{"formula": "Co4 adsorbed on single-layer 1T-PtSe2", "case": "lowest-lying isomer found, unreacted with the support", "xc": "r2SCAN+rVV10", "remark": "this method missed its lab check; rests on an intact structure that is metastable against reacting with the surface; the heaped form may be barely stable, or a saddle", "E_b = [n E_adatom/slab − E_cluster/slab − (n − 1) E_slab]/n [eV]": 0.48, "dissociation energy for loss of one atom as an isolated adatom [eV]": 0.79, "E_bind per atom, free-atom reference (positive = stable) [eV]": 2.84, "energy cost of dividing into two surface-bound clusters with 2 and 2 atoms [eV]": 1.56}
{"formula": "SiCl2OH adsorbed on Si-terminated tetragonal WSi2(112)", "xc": "rev-vdW-DF2", "remark": "this method missed its lab check; some starts fell apart, so it may be short-lived", "formation energy ΔE_f with respect to gaseous H2O, SiH4, HCl and H2 [eV]": -3.61}
{"formula": "Al(C2H5)2Cl adsorbate on the Al/Ni-terminated NiAl(110) facet", "xc": "RPBE//rev-vdW-DF2", "remark": "the same calculation in rev-vdW-DF2 missed its lab check", "adsorption energy E_ads (negative = bound) [eV]": -0.23, "energy of formation from Al(s), CH4(g), HCl(g) and H2(g) [eV]": 1.90}
{"formula": "pair of neutral Cr and Mn atoms in vacuum", "case": "lowest-energy electronic state found", "xc": "scalar-relativistic r2SCAN", "energy gap between the two lowest electronic configurations found at 1.5 Å [eV]": 0.68, "energy gap between the two lowest electronic configurations found at 1.6 Å [eV]": 0.31, "energy gap between the two lowest electronic configurations found at 1.8 Å [eV]": 0.28, "energy gap between the two lowest electronic configurations found at 2 Å [eV]": 0.36, "energy gap between the two lowest electronic configurations found at 2.2 Å [eV]": 0.46}